First-principles data

Formula, System, Method, Remark, Result
bare α-Al2O3(0001), "surface O atom (bonded to 5 Al; 2.2 Å below the adsorbate-free surface's top heavy atom; one of 2 alike) beside the adsorbed product of the step SiH3* → SiH2* + H* (earlier: SiH3(NiPr2) dissociates at its bond to NiPr2), coverage 0.73 per nm²", r2SCAN ΔSCF on r2SCAN+rVV10 geometries, "its lab check passed, but had no case like this; the product may have lower forms", "O 1s binding energy (referenced to the vacuum level of the adsorbate-free surface, calibrated to one measured line) 535.63 eV; EB(O 1s) − EB(substrate O 1s) 0.29 eV; O 1s core-level shift excluding final-state screening, relative to the same line of the substrate 0.34 eV; final-state relaxation term in BE(O 1s) − BE(substrate O 1s) -0.05 eV"
hydroxyl-covered monoclinic ZrO2(001) with a bridging OH density of 7.5 × 10¹⁴ cm⁻², "O atom (in C2H3O2; bonded to C; accepting 2 H bonds from O) of reacted acetic acid (split into C2H3O2 (on Zr) and H (on O)), at a coverage of 0.93/nm²", r2SCAN ΔSCF on r2SCAN+rVV10 geometries, "its lab check passed, but had no case like this; other products may be lower", "O 1s binding energy (referenced to the vacuum level of the adsorbate-free surface, calibrated to one measured line) 536.55 eV; EB(O 1s) − EB(substrate O 1s) 1.52 eV; O 1s core-level shift excluding final-state screening, relative to the same line of the substrate 0.14 eV; final-state relaxation term in BE(O 1s) − BE(substrate O 1s) 1.38 eV"
"hydroxylated monoclinic HfO2(-111), with 2.3 terminal OH and 2.3 bridging OH per nm²", "surface O atom (bonded to Hf, and to Sn of the adsorbate; accepting an H bond from O; level with the adsorbate-free surface's top heavy atom) beside the adsorbed product of the step O-Sn(NMe2)3* + H2O → O-Sn(NMe2)2(OH)* + HNMe2 (earlier: Sn(NMe2)4 binds at O-H and loses NMe2 as HNMe2), coverage 0.76 per nm²", r2SCAN ΔSCF on r2SCAN+rVV10 geometries, "its lab check passed, but had no case like this; the product may have lower forms", "O 1s binding energy (referenced to the vacuum level of the adsorbate-free surface, calibrated to one measured line) 534.92 eV; EB(O 1s) − EB(substrate O 1s) -0.29 eV; O 1s core-level shift excluding final-state screening, relative to the same line of the substrate -0.34 eV; final-state relaxation term in BE(O 1s) − BE(substrate O 1s) 0.05 eV"
"fluorinated ZnO(10-10) surface of wurtzite, 11.9 F per nm²", "O atom (bonded to C, and to Zn of the surface) of intact adsorbed HCOOH, at a coverage of 0.75/nm²", HSE06 ΔSCF on r2SCAN+rVV10 geometries, "its lab check passed, but had no case like this; the surface is metastable, as it has a lower form; at best metastable, as a reacted form is lower", "O 1s binding energy (referenced to the vacuum level of the adsorbate-free surface, calibrated to one measured line) 539.26 eV; EB(O 1s) − EB(substrate O 1s) 2.02 eV"